Simulation summary

Zr$_2$Al$_4$C$_5$ (space group C2/m), substitutional selenium on the carbon site (SeC) (next to 6 Zr), substitution level 1/15 | TASK | density of states within about 0.4 eV of the Fermi level: 0.121 states/eV per atom
Bi$_3$AuPd$_{12}$ (space group P4/mmm), substitutional copper on the palladium site (CuPd) (site 2 of 5), substitution level 1/24 | BEEF-vdW | density of states within about 0.4 eV of the Fermi level: 0.576 states/eV per atom
AuAsTe (space group Pnma), neutral Te vacancy, 24-atom cell | HISS | density of states within about 0.4 eV of the Fermi level: 0.248 states/eV per atom
In$_4$Cu$_3$Ni$_5$ (space group P3m1), substitutional cadmium on the indium site (CdIn) (next to 3 Cu, 3 In and 8 Ni), substitution level 1/12 | BEEF-vdW | density of states within about 0.4 eV of the Fermi level: 0.547 states/eV per atom
Cu$_4$PtMg (space group F$\bar{4}$3m), substitutional silver on the magnesium site (AgMg), substitution level 1/4 | GGA-PBEsol | density of states within about 0.4 eV of the Fermi level: 0.357 states/eV per atom
Hf3TaNb3C7 (space group Cm), neutral Nb vacancy (site 3 of 3), 42-atom cell | LDA | density of states within about 0.4 eV of the Fermi level: 0.315 states/eV per atom
Al$_2$Co$_2$Ge (space group P$\bar{3}$m1) | AM05 | density of states within about 0.4 eV of the Fermi level: 0.614 states/eV per atom
Sn$_3$TaS$_4$Se$_4$ (space group P2/m), neutral selenium vacancy (VSe) (next to 3 Sn), supercell of 24 atoms | HISS | density of states within about 0.4 eV of the Fermi level: 0.202 states/eV per atom